Formula  System  Functional  Remark  Core-level Ga 2p3/2 binding energy (from the vacuum level of the adsorbate-free surface, calibrated to one measured line) [eV]
amorphous InGaZnO4 surface at a coverage of 6.9 OH per nm²  surface Ga atom (bonded to H and 3 O; 1.0 Å below the adsorbate-free surface's top heavy atom) beside reacted SiH(NMe2)3 (split into C6H18N3Si (on O) and H (on Ga)), coverage 0.86 per nm²  r²SCAN ΔSCF on r²SCAN+rVV10 geometries  its lab check passed, but had no case like this; one small patch, and a learned potential made the glass; the surface is metastable, as it has a lower form; its calibration, in a metal, may not carry over; other products may be lower  1121.97